DFT results

gas-phase oxidative addition MoHCp(CO)2 + HCl → MoH2CpCl(CO)2
functional: PW6B95-D3(BJ)//ωB97X-D3(BJ)
remark: the same calculation in ωB97M-V missed its lab check on transition metals' reaction enthalpies
ΔHr(T = 298 K): -120.0 kJ mol⁻¹

gas-phase abstraction Sc(Me-amd)3 + OH → Sc(CH3NC(CH3)NCH2)(Me-amd)2 + H2O, Me-amd: N,N'-dimethylacetamidinate
functional: PW6B95-D3(BJ)//ωB97X-D3(BJ)
remark: the same calculation in ωB97M-V missed its lab check on transition metals' reaction enthalpies
ΔHr(T = 298 K): -140.1 kJ mol⁻¹